Simulation summary

| Compound | Space group | Method | Formation energy from the elements [eV per atom] |
|---|---|---|---|
| HCl | Cmc2_1, orthorhombic | r2SCAN meta-GGA | -0.58 |
| C15 Co2Ti | - | r2SCAN meta-GGA | -0.22 |
| Ga2MgTe4 | I-42m, tetragonal | r2SCAN meta-GGA | -0.58 |
| HgLi4P2 | Immm, orthorhombic | r²SCAN+rVV10 | -0.51 |
| ZnNiC4N4 | I-4m2, tetragonal | r2SCAN meta-GGA | 0.19 |
| PtRa4Se3 | P4/mmm, tetragonal | r²SCAN+rVV10 | -1.82 |
| TlICl | R-3m | r²SCAN+rVV10 | -0.72 |
| Ga3CaLi | R-3m, rhombohedral | r2SCAN meta-GGA | -0.51 |